Computed values

Calculations on Sn2Cu4K (R-3m, #166) with a learned potential, on slabs that it relaxed and DFT didn't yield a mean surface energy of the equilibrium shape, from slabs that a learned potential relaxed and DFT didn't of 0.75 J/m², a share of the equilibrium shape on its main form of face, from slabs that a learned potential relaxed and DFT didn't of 34 %, a flatness of the equilibrium shape, from slabs that a learned potential relaxed and DFT didn't of 1.57, an elongation of the equilibrium shape, from slabs that a learned potential relaxed and DFT didn't of 1 and a sphericity of the equilibrium shape, from slabs that a learned potential relaxed and DFT didn't of 0.92. With a learned potential, on slabs that it relaxed and DFT didn't, we obtain for AlHg2AgO4 (P2/c, #13) a mean surface energy of the equilibrium shape, from slabs that a learned potential relaxed and DFT didn't of 0.56 J/m², a share of the equilibrium shape on its main form of face, from slabs that a learned potential relaxed and DFT didn't of 47 %, a flatness of the equilibrium shape, from slabs that a learned potential relaxed and DFT didn't of 1.04, an elongation of the equilibrium shape, from slabs that a learned potential relaxed and DFT didn't of 1.57 and a sphericity of the equilibrium shape, from slabs that a learned potential relaxed and DFT didn't of 0.88. Calculations on RuB (P-6m2, #187) (face: (0 0 1)) with a learned potential, on slabs that it relaxed and DFT didn't yield a mean surface energy of the equilibrium shape, from slabs that a learned potential relaxed and DFT didn't of 3.54 J/m², a share of the equilibrium shape on its main form of face, from slabs that a learned potential relaxed and DFT didn't of 23 %, a flatness of the equilibrium shape, from slabs that a learned potential relaxed and DFT didn't of 1, an elongation of the equilibrium shape, from slabs that a learned potential relaxed and DFT didn't of 1.14, a sphericity of the equilibrium shape, from slabs that a learned potential relaxed and DFT didn't of 0.97 and a share of the equilibrium shape on {001}, from slabs that a learned potential relaxed and DFT didn't of 0.00 %. With a learned potential, on slabs that it relaxed and DFT didn't, we obtain for TiCuCsTe3 (Cmcm, #63) a mean surface energy of the equilibrium shape, from slabs that a learned potential relaxed and DFT didn't of 0.38 J/m², a share of the equilibrium shape on its main form of face, from slabs that a learned potential relaxed and DFT didn't of 21 %, a flatness of the equilibrium shape, from slabs that a learned potential relaxed and DFT didn't of 1.1, an elongation of the equilibrium shape, from slabs that a learned potential relaxed and DFT didn't of 1.04 and a sphericity of the equilibrium shape, from slabs that a learned potential relaxed and DFT didn't of 0.94. Calculations on AuNa3Ge5 (P-62m, #189) (face: (0 0 1)) with a learned potential, on slabs that it relaxed and DFT didn't yield a mean surface energy of the equilibrium shape, from slabs that a learned potential relaxed and DFT didn't of 0.54 J/m², a share of the equilibrium shape on its main form of face, from slabs that a learned potential relaxed and DFT didn't of 27 %, a flatness of the equilibrium shape, from slabs that a learned potential relaxed and DFT didn't of 1, an elongation of the equilibrium shape, from slabs that a learned potential relaxed and DFT didn't of 1.04, a sphericity of the equilibrium shape, from slabs that a learned potential relaxed and DFT didn't of 0.96 and a share of the equilibrium shape on {001}, from slabs that a learned potential relaxed and DFT didn't of 0.00 %. With a learned potential, on slabs that it relaxed and DFT didn't, we obtain for Al4Mn3Si3 (P4/nmm, #129) a mean surface energy of the equilibrium shape, from slabs that a learned potential relaxed and DFT didn't of 1.64 J/m², a share of the equilibrium shape on its main form of face, from slabs that a learned potential relaxed and DFT didn't of 42 %, a flatness of the equilibrium shape, from slabs that a learned potential relaxed and DFT didn't of 1.68, an elongation of the equilibrium shape, from slabs that a learned potential relaxed and DFT didn't of 1 and a sphericity of the equilibrium shape, from slabs that a learned potential relaxed and DFT didn't of 0.87. With a learned potential, on slabs that it relaxed and DFT didn't, we obtain for Cu29S4 (P4mm, #99) a mean surface energy of the equilibrium shape, from slabs that a learned potential relaxed and DFT didn't of 0.87 J/m², a share of the equilibrium shape on its main form of face, from slabs that a learned potential relaxed and DFT didn't of 52 %, a flatness of the equilibrium shape, from slabs that a learned potential relaxed and DFT didn't of 2.57, an elongation of the equilibrium shape, from slabs that a learned potential relaxed and DFT didn't of 1 and a sphericity of the equilibrium shape, from slabs that a learned potential relaxed and DFT didn't of 0.81. With a learned potential, on slabs that it relaxed and DFT didn't, we obtain for InAlSiS4 (I222) a mean surface energy of the equilibrium shape, from slabs that a learned potential relaxed and DFT didn't of 0.26 J/m², a share of the equilibrium shape on its main form of face, from slabs that a learned potential relaxed and DFT didn't of 30 %, a flatness of the equilibrium shape, from slabs that a learned potential relaxed and DFT didn't of 1.05, an elongation of the equilibrium shape, from slabs that a learned potential relaxed and DFT didn't of 4.57 and a sphericity of the equilibrium shape, from slabs that a learned potential relaxed and DFT didn't of 0.73. With a learned potential, on slabs that it relaxed and DFT didn't, we obtain for VRuSi (Pnma) (face: (1 1 2)) a mean surface energy of the equilibrium shape, from slabs that a learned potential relaxed and DFT didn't of 2.61 J/m², a share of the equilibrium shape on its main form of face, from slabs that a learned potential relaxed and DFT didn't of 25 %, a flatness of the equilibrium shape, from slabs that a learned potential relaxed and DFT didn't of 1.07, an elongation of the equilibrium shape, from slabs that a learned potential relaxed and DFT didn't of 1.01, a sphericity of the equilibrium shape, from slabs that a learned potential relaxed and DFT didn't of 0.97 and a share of the equilibrium shape on {112}, from slabs that a learned potential relaxed and DFT didn't of 25 %. Calculations on K2Si2O5 (Ibam, #72) with a learned potential, on slabs that it relaxed and DFT didn't yield a mean surface energy of the equilibrium shape, from slabs that a learned potential relaxed and DFT didn't of 0.64 J/m², a share of the equilibrium shape on its main form of face, from slabs that a learned potential relaxed and DFT didn't of 52 %, a flatness of the equilibrium shape, from slabs that a learned potential relaxed and DFT didn't of 1.08, an elongation of the equilibrium shape, from slabs that a learned potential relaxed and DFT didn't of 2.27 and a sphericity of the equilibrium shape, from slabs that a learned potential relaxed and DFT didn't of 0.83. With a learned potential, on slabs that it relaxed and DFT didn't, we obtain for Pt2Y (Fd-3m, #227) a mean surface energy of the equilibrium shape, from slabs that a learned potential relaxed and DFT didn't of 2.06 J/m², a share of the equilibrium shape on its main form of face, from slabs that a learned potential relaxed and DFT didn't of 29 %, a flatness of the equilibrium shape, from slabs that a learned potential relaxed and DFT didn't of 1, an elongation of the equilibrium shape, from slabs that a learned potential relaxed and DFT didn't of 1 and a sphericity of the equilibrium shape, from slabs that a learned potential relaxed and DFT didn't of 0.99. Calculations on Rh3Zn2O8 (R-3m, #166) with a learned potential, on slabs that it relaxed and DFT didn't yield a mean surface energy of the equilibrium shape, from slabs that a learned potential relaxed and DFT didn't of 0.86 J/m², a share of the equilibrium shape on its main form of face, from slabs that a learned potential relaxed and DFT didn't of 59 %, a flatness of the equilibrium shape, from slabs that a learned potential relaxed and DFT didn't of 1.59, an elongation of the equilibrium shape, from slabs that a learned potential relaxed and DFT didn't of 1 and a sphericity of the equilibrium shape, from slabs that a learned potential relaxed and DFT didn't of 0.81.